| compound | theory | remark | result |
|---|---|---|---|
| TaPd₃ on CdZnTe₂ (110) | r²SCAN | - | interface energy 0.65 J m-2 |
| cubic SiGe (110)/spinel ZnAl₂S₄ (110) interface | r2SCAN+rVV10 with HSE06 band edges | - | valence-band edge of the film above that of the substrate 1.59 eV; conduction-band edge of the film above that of the substrate -0.82 eV |
| α-Pt₂Si (101)/tetragonal Ga₂Te₅ (100) stack | r2SCAN+rVV10 | this method failed a lab check: work of separation | work of interfacial separation 1.07 J m-2 |
| P-6m2 TaN(10-10) on Fm-3m CoO(100) | r2SCAN+rVV10 | this method failed a lab check: work of separation | work of interfacial separation 2.87 J m-2 |
| cubic DyH₂ (111) on top of hexagonal Sc₂O₂S (0001) | r2SCAN+rVV10 with HSE06 band edges | this method failed a lab check: a barrier's change between two metals on one substrate; 4f levels left out | electron injection barrier 0.47 eV; hole injection barrier 2.78 eV |
| EuSi2 on Si(001), with segregated Sn | r²SCAN | - | interface energy 1.14 J m-2 |
| orthorhombic Ca₂Si (001)/tetragonal Sr₃Ti₂O₇ (001) stack | r2SCAN+rVV10 | - | work of interfacial separation 0.93 J m-2; shortest interatomic distance across the interface 2.23 Å; interface dipole 1.40 eV |
| AlₓGa₁₋ₓN (x = 0.75)/AlₓGa₁₋ₓN (x = 0.875) heterojunction on a (10−10) AlN substrate | HSE06 + SOC | this method failed a lab check: barrier for holes | valence-band edge of the first layer above that of the second layer 0.120 eV |
| ZnSe/Zn₀.₁₂₅Cd₀.₂₅Mg₀.₆₂₅S heterojunction on a (001) ZnSe substrate | HSE06 + SOC | - | conduction-band edge of the second layer above that of the first layer 0.071 eV; valence-band edge of the first layer above that of the second layer 1.163 eV; calculated band gap E_g of the first layer 2.323 eV; calculated band gap E_g of the second layer 3.558 eV |
| Fm-3m Ir(111) on R-3c AlF3(0001) | r2SCAN+rVV10 | - | shortest interatomic distance across the interface 2.14 Å; interface dipole -2.09 eV |
| Fd-3m NdMg2(100) on I-42m Cu2CdSiTe4(001) | r2SCAN+rVV10 with HSE06 band edges | this method failed a lab check: a barrier's change between two metals on one substrate; 4f levels left out | electron injection barrier 0.96 eV; hole injection barrier 0.18 eV |
| amorphous Zr0.8Y0.2O1.9 on Ge | dielectric-dependent PBE0 | a learned potential made the glass; this method failed its lab check | calculated energy gap of the insulator 5.593 eV |
| Cd (0001)/AlF₃ (10−10) | r2SCAN+rVV10 with HSE06 band edges | - | electron injection barrier 1.58 eV |
| hexagonal MoS₂ (0001)/cubic HfO₂ (111) stack | r2SCAN+rVV10 | - | work of interfacial separation 0.36 J m-2; shortest interatomic distance across the interface 3.11 Å; interface dipole -0.05 eV |
| Dy on ZnTe (110) | r²SCAN | - | interface energy -2.17 J m-2 |
| IrSn₂ on InAs (110) | r²SCAN | - | interface energy 0.70 J m-2 |
| hexagonal Zr (10-10)/rock-salt LaBi (100) stack | r2SCAN+rVV10 | - | work of interfacial separation 1.94 J m-2; shortest interatomic distance across the interface 3.08 Å; contact potential difference Φ(film) − Φ(substrate) -0.03 eV |
| monoclinic CuNbO₃ (110)/orthorhombic CaCl₂ (100) stack | r2SCAN+rVV10 | - | work of interfacial separation 0.60 J m-2; shortest interatomic distance across the interface 2.26 Å; interface dipole -0.87 eV |
| Pmc21 AlGaN2(100) on P63/mmc Ru(10-11) | r2SCAN+rVV10 | an idealized interface; this method failed its lab check | inverse interface capacitance (electronic and ionic response) -1.2 m²/F; excess equivalent oxide thickness Δt_eq with ions relaxed in the field -0.4 Å |
| HfMo₂ on α-Ga₂O₃ (11-20) | r²SCAN | - | interface energy -3.22 J m-2 |
| hexagonal SrIn₂P₂ (0001)/tetragonal Sr₃SiO₅ (101) stack | r2SCAN+rVV10 | - | work of interfacial separation 1.55 J m-2; shortest interatomic distance across the interface 2.03 Å; interface dipole 1.61 eV |
| a-AlO₀.₃₃N₀.₇₈/4H-SiC | r2SCAN with hybrid band edges | a learned potential made the glass; this method failed a lab check: barrier for electrons | conduction band offset (insulator minus the semiconductor) 0.542 eV |
| largely disordered Tl₃Pt on an a-ZrO₂ substrate, interfacial oxygen 7 nm⁻² | r2SCAN with HSE06 band edges | a learned potential made the glass; doubtful | hole injection barrier 2.477 eV |
| TiO₂ (112) [I4₁/amd]/orthorhombic TiP₂S₆ (100) stack | r2SCAN+rVV10 | - | work of interfacial separation 0.24 J m-2; shortest interatomic distance across the interface 1.61 Å; interface dipole -0.49 eV |